HISS gives the neutral S vacancy (VS) in a sheet of ordered GaTe0.5S0.5 (32 atoms/cell) (remark: doubtful) an electron affinity of 4.5 eV.
HISS gives a (11-20)-oriented surface of FeINaO6 in #149 (7.5 Å thick film) (remark: doubtful) an electron affinity of 8.5 eV.